First-principles data

According to PBE+D3(BJ), monoclinic LiBi₈InTe₁₄ [P2/m] has a lattice parameter a of 7.532 Å, a b of 4.375 Å, a lattice parameter c of 23.47 Å, a theoretical density of 7.684 g/cm³, a mean nearest-neighbor separation of 3.040 Å and a lattice angle β of the conventional cell of 90.02 deg. According to rev-vdW-DF2, the (110) surface of V2MnCo [P4/mmm] (8.1 Å film) has a magnetic moment per atom of 0.11 μB per atom. According to PW91, the (11-20) facet of hexagonal MgBC [P-6m2] (5.7-Å-thick slab) (remark: doubtful: it includes the strain energy of another functional's geometry) has a surface energy per unit area of 1.49 J/m2. According to DFT (PBEsol), a (100) slab of Ga₅As₂Sb₃ (t_film ≈ 8 Å, surface ∥ parent {110}_cubic, outermost As → P) has an electron affinity (EA) of 4.01 eV.